First-principles data

HSE06 on r2SCAN geometries gives a Zn atom (bonded to 4 O; 3.87 Å from the defect) at interstitial H (charge -1; as a hydroxyl; nearest metals Zn at 2.4 Å, In at 2.6 Å, In at 3.0 Å, Ga at 3.2 Å and Ga at 3.2 Å) in amorphous InGaZnO4 of low density (5.24 g/cm³) (remark: such values missed their lab check; a learned potential made the glass; metals trap two of the electrons, and in HSE06 such forms are almost never as stable as charge +1; includes a lasting rearrangement of the glass; the sign means little, as η is near 1) a C_Q (e²qQ/h) of ⁶⁷Zn of 25.4 MHz.
HSE06+D3(BJ)//r2SCAN+rVV10 gives nickel cluster (n = 6) on a bare MgO(100) substrate (unreacted with the surface) (remark: the same calculation in r2SCAN+rVV10 missed its lab check; the flat form isn't level) an energy of the heaped or upright form less the flat-lying form of -0.30 eV.
r2SCAN with spin–orbit coupling + Boltzmann transport with a constant mean free path gives Ba5Al5Sn (space group P-6m2) (geometry optimized at the r²SCAN level) (remark: not checked against measurements) a relative resistivity change in a transverse magnetic field (orbital effect, averaged over three axes, B times mean free path of 100 T nm) of 1.1 %, a relative resistivity change in a transverse magnetic field (orbital effect, averaged over three axes, B times mean free path of 1000 T nm) of 32 %, a longitudinal orbital MR ratio [ρ(B) − ρ(0)]/ρ(0) at Bℓ = 100 T nm, three-axis mean of 0.25 % and a longitudinal orbital MR ratio [ρ(B) − ρ(0)]/ρ(0) at Bℓ = 1000 T nm, three-axis mean of 4.2 %.
scalar-relativistic CCSD(T) gives a neutral He atom interacting with a neutral Lu atom in vacuum (lowest electronic state found, relative to the separated-atom limit) (remark: not checked against measurements; less sure, as one determinant describes the pair poorly) an interatomic potential at 3 Å of 0.128 eV.